{"formula": "K6InS4", "sg": "P63mc", "xc": "r2SCAN+rVV10", "reflectance at 450 nm [%]": 9, "reflectance at 550 nm [%]": 7, "reflectance at 633 nm [%]": 6, "reflectance at 650 nm [%]": 6}